Computed values

compound, case, method, remark, "fluorine binding energy with respect to interstitial F 6.3 Å into amorphous InGaZnO4 (positive = bound), Fermi level at the valence-band maximum of amorphous InGaZnO4 [eV]"
an O vacancy with added F near the interface of amorphous Al2O3 on amorphous InGaZnO4, 2.5 Å into the amorphous InGaZnO4 from interface 2, hybrid DFT (HSE06), one site in one model; a nearby site is lower; a lower state of another sort isn't counted; a lower structure may be missing; not checked against measurements, 1.77